Calculations on atomic nitrogen on η2-CuAl(001) with Al/Cu termination, b < c < a axis convention (1.23 nm² cell) with r²SCAN+rVV10//rev-vdW-DF2 (remark: not checked against measurements; the surface itself rearranges; at best metastable in rev-vdW-DF2) yield a ΔE<sub>f</sub> per adsorbate at 11.4 nm^-2 vs. N<sub>2</sub>(g), mean of -0.66 eV and a ΔE<sub>f</sub> per adsorbate at 12.2 nm^-2 vs. N<sub>2</sub>(g), mean of -0.52 eV.